Simulation summary

1. HfO2 (polar orthorhombic Pca2₁) doped with Mg on 3.12% of the cation sublattice and charge-balanced by vacancies on 1.56% of O sites, coherently strained (001) film, 0% biaxial, disorder represented by one Hf31MgO63 quasirandom cell, single ferroelectric domain, 1-axis long, 3-axis parallel to the fluorite-referenced polarization: DFT-PBEsol (remark: not checked against measurements) piezoelectric coefficient e33 -1.20 C/m², piezoelectric coefficient e31 -1.40 C/m², piezoelectric coefficient e32 -1.35 C/m², piezoelectric coefficient e15 -0.22 C/m², piezoelectric coefficient e24 0.65 C/m²
2. wurtzite AlN with Ga on 8.33% of the cation sites and La on 8.33% of the cation sites, stress-free, one quasi-random Al40Ga4La4N48 cell, single domain: r²SCAN+rVV10 (remark: not checked against measurements) piezoelectric coefficient e33 1.50 C/m², piezoelectric coefficient e31 -0.54 C/m², piezoelectric coefficient e15 -0.49 C/m², piezoelectric stress constant e31,f of a clamped thin film -1.03 C/m²
3. w-Al0.67Sc0.33N:Y with Y at 16.7% of cation sites, σ = 0, monodomain, single SQS configuration, Al24Sc16Y8N48: DFT (r2SCAN) (remark: not checked against measurements) piezoelectric coefficient e33 2.81 C/m², piezoelectric coefficient e31 -0.79 C/m², piezoelectric coefficient e15 -0.23 C/m², piezoelectric stress constant e31,f of a clamped thin film -2.89 C/m²
4. ZrO2 (polar orthorhombic Pca2₁) doped with Al on 6.25% of the cation sublattice and charge-balanced by vacancies on 1.56% of O sites, coherently strained (001) film, +1% biaxial, disorder represented by one Zr30Al2O63 quasirandom cell, single ferroelectric domain, 1-axis long, 3-axis parallel to the fluorite-referenced polarization: DFT-PBEsol (remark: not checked against measurements) piezoelectric coefficient e33 -1.41 C/m², piezoelectric coefficient e31 -1.37 C/m², piezoelectric coefficient e32 -1.79 C/m², piezoelectric coefficient e15 -0.24 C/m², piezoelectric coefficient e24 1.08 C/m²
5. wurtzite GaN with Ca on 8.33% of the cation sites and Zr on 8.33% of the cation sites, stress-free, one quasi-random Ga40Ca4Zr4N48 cell, single domain: DFT-PBEsol (remark: not checked against measurements) piezoelectric coefficient e33 1.12 C/m², piezoelectric coefficient e31 -0.46 C/m², piezoelectric coefficient e15 -0.31 C/m², piezoelectric stress constant e31,f of a clamped thin film -0.88 C/m²
6. Pca21-phase ZrO2 doped with 6.25% Y and 3.12% Ce (cation-site basis) and containing 1.56% compensating O vacancies (O-site basis), no applied stress, random alloy modelled by one Zr29Y2CeO63 SQS, single-domain, axis convention: 1 the longest axis, 3 parallel to P on the fluorite-referenced branch: DFT-PBEsol (remark: not checked against measurements) piezoelectric coefficient e33 -1.34 C/m², piezoelectric coefficient e31 -1.00 C/m², piezoelectric coefficient e32 -1.63 C/m², piezoelectric coefficient e15 -0.12 C/m², piezoelectric coefficient e24 0.78 C/m²
7. w-ZnO:Ca with Ca at 8.33% of cation sites, (0001) film, -1% biaxial strain, one Zn44Ca4O48 SQS, single-domain: DFT (r2SCAN) (remark: not checked against measurements) piezoelectric coefficient e33 1.26 C/m², piezoelectric coefficient e31 -0.69 C/m², piezoelectric coefficient e15 -0.51 C/m², piezoelectric stress constant e31,f of a clamped thin film -1.39 C/m²
8. Mg/Zr co-substituted wurtzite AlN with cation-site fractions of 16.7% Mg and 16.7% Zr, (0001) film, -3% biaxial strain, one Al32Mg8Zr8N48 SQS, single-domain: r²SCAN+rVV10 (remark: not checked against measurements) piezoelectric coefficient e33 1.58 C/m², piezoelectric coefficient e31 -0.77 C/m², piezoelectric coefficient e15 -0.58 C/m², piezoelectric stress constant e31,f of a clamped thin film -1.40 C/m²
9. wurtzite AlN with Be on 4.17% of the cation sites and Zr on 4.17% of the cation sites, stress-free, one quasi-random Al44Be2Zr2N48 cell, single domain: r²SCAN+rVV10 (remark: not checked against measurements) piezoelectric coefficient e33 1.66 C/m², piezoelectric coefficient e31 -0.60 C/m², piezoelectric coefficient e15 -0.30 C/m², piezoelectric stress constant e31,f of a clamped thin film -1.13 C/m²
10. wurtzite Al0.83Sc0.17N with Lu on 8.33% of the cation sites, stress-free, one quasi-random Al36Sc8Lu4N48 cell, single domain: DFT (LDA) (remark: not checked against measurements) piezoelectric coefficient e33 2.39 C/m², piezoelectric coefficient e31 -0.78 C/m², piezoelectric coefficient e15 -0.30 C/m², piezoelectric stress constant e31,f of a clamped thin film -2.16 C/m²
11. HfO2 (polar orthorhombic, Pca2_1) with Y on 6.25% of cation sites and O-site vacancies of which 1.56% of O sites are compensating and 1.56% uncompensated, no applied stress, random alloy modelled by one Hf30Y2O62 SQS, single-domain, axis convention: 1 the longest axis, 3 parallel to P on the fluorite-referenced branch: DFT (LDA) (remark: not checked against measurements) piezoelectric coefficient e33 -1.50 C/m², piezoelectric coefficient e31 -0.94 C/m², piezoelectric coefficient e32 -1.25 C/m², piezoelectric coefficient e15 -0.08 C/m², piezoelectric coefficient e24 0.74 C/m²
12. polar orthorhombic (Pca21) Hf0.5Zr0.5O2 with Ba on 6.25% of the cation sites and compensating vacancies on 3.12% of the O sites, (111) film at +2% biaxial strain, one quasi-random Hf15Zr15Ba2O62 cell, single domain, axis 1 the long one and 3 along the polarization as counted from fluorite: DFT-PBEsol (remark: not checked against measurements; the polar phase is strongly distorted; functionals disagree widely) piezoelectric coefficient e33 -2.01 C/m²